Calculated properties

At the HSE06 level, V_O–S complex near the a-SiO2/a-InGaZnO4 interface (6.4 Å into the a-InGaZnO4 from interface 1) (remark: one site in one model) shows a net spin polarization N↑ − N↓ in charge state +3 of 1 μ_B, a shortest bond length of the S atom, to O, charge state +3 of 1.542 Å, an IAO charge of the S atom, charge state +3 of 0.62 e and a max. Hirshfeld spin per atom (S, q = +3) of 0.53 μ_B.
According to HSE06, Ti replacing Ga near the interface of an amorphous Al2O3 layer on amorphous InGaZnO4 (0.5 Å deep in the a-InGaZnO4 layer measured from interface 2, bonded to 5 O) (remark: one site in one model) has a net spin polarization N↑ − N↓ in charge state +1 of 0.00 μ_B, a shortest bond length of the Ti atom, to O, charge state +1 of 1.808 Å and an IAO charge of the Ti atom, charge state +1 of 1.56 e.
At the HSE06 level, an O vacancy with added H and Cl near the interface of Si4O5N2 on Si(001) (0.3 Å into the a-Si4O5N2 from interface 1) (remark: one site in one model) shows a net spin polarization N↑ − N↓ in charge state +1 of 1 μ_B and a max. Hirshfeld spin per atom (Si, q = +1) of 0.56 μ_B.
According to HSE06, interstitial O near the interface of amorphous Al2O3 on amorphous InGaZn4O7 (0.3 Å into the amorphous Al2O3 from interface 2, bonded to 3 Al at charge 0, bonded to 3 Al at charge -2) (remark: one site in one model; the defect moves or rebonds away from this site) has a net spin polarization N↑ − N↓ in charge state 0 of 0.00 μ_B, a shortest bond length of the O atom, to Al, charge state 0 of 1.757 Å and an IAO charge of the O atom, charge state 0 of -0.89 e.
According to HSE06, a near-interface carbon interstitial in SiO2/4H-SiC(1-100) (in a-SiO2, 1.2 Å from interface 2, nearest neighbours 1 C + 3 Si (q = +2) and 4 Si (q = -2)) (remark: one site in one model; its rebonding leaves an atom further out short of a bond; the defect moves or rebonds away from this site; its depth differs with its charge) has a net spin polarization N↑ − N↓ in charge state +2 of 0.00 μ_B, a minimum bond length at the C atom (C–C bond), charge state +2 of 1.559 Å and an IAO charge of the C atom, charge state +2 of -0.79 e.
According to HSE06, a near-interface O_i at the GaN(0001)/HfO2 interface (0.5 Å into the GaN from interface 1, the Ga face, (0001), of GaN against HfO2, bonded to 4 Ga at charge +1, bonded to 1 Ga + 1 Hf + 1 N at charge 0) (remark: one site in one model) has a net spin polarization N↑ − N↓ in charge state 0 of 0.00 μ_B, a shortest bond length of the O atom, to N, charge state 0 of 1.449 Å and an IAO charge of the O atom, charge state 0 of -0.49 e.
According to HSE06, interstitial O near the SiO2/Si(001) interface (7.0 Å into the Si from interface 1, bonded to 2 Si at charge 0) (remark: one site in one model) has a net spin polarization N↑ − N↓ in charge state 0 of 0.00 μ_B, a shortest bond length of the O atom, to Si, charge state 0 of 1.616 Å and an IAO charge of the O atom, charge state 0 of -0.92 e.
According to r²SCAN, one additional Ge atom in an amorphous SiOₓ network with x = 1.5 (total cell charge 0, mean over cells of the lowest-energy site) (remark: the glass is a bond-switching model) has a net spin moment of 0.0 μ_B.
According to HSE06, interstitial In near the a-HfO2/a-InGaZn4O7 interface (6.0 Å into the amorphous HfO2 from interface 1, bonded to 6 O at charge +3, bonded to 1 Hf + 3 O at charge +1) (remark: one site in one model) has a net spin polarization N↑ − N↓ in charge state +3 of 0.00 μ_B, a shortest bond length of the In atom, to O, charge state +3 of 2.027 Å and an IAO charge of the In atom, charge state +3 of 1.11 e.
At the HSE06 level, an O vacancy near the interface of Al2O3/SiO2 on Si(001) (2.6 Å into the amorphous SiO2 from interface 4, the lower (001) face of Si against SiO2, at a site bonded to 2 Si) (remark: one site in one model; the defect moves or rebonds away from this site) shows a net spin polarization N↑ − N↓ in charge state +1 of 1 μ_B, a minimum Si–Si distance across the vacancy (q = +1) of 3.89 Å and a max. Hirshfeld spin per atom (Si, q = +1) of 0.56 μ_B.
At the HSE06 level, interstitial Si near the interface of HfO2/SiO2 on Si(001) (2.5 Å into the amorphous HfO2 from interface 2, the first interface of SiO2 with HfO2, bonded to 1 Hf + 3 O at charge +2, bonded to 1 Hf + 3 O at charge 0) (remark: one site in one model) shows a net spin polarization N↑ − N↓ in charge state 0 of 0.00 μ_B, a shortest bond length of the Si atom, to O, charge state 0 of 1.703 Å and an IAO charge of the Si atom, charge state 0 of 0.94 e.
At the HSE06 level, an O vacancy near the interface of amorphous ZrO2 on amorphous SiO2 (5.6 Å into the amorphous SiO2 from interface 2, at a site bonded to 2 Si) (remark: one site in one model) shows a net spin polarization N↑ − N↓ in charge state +2 of 0.00 μ_B and a minimum Si–Si distance across the vacancy (q = +2) of 4.17 Å.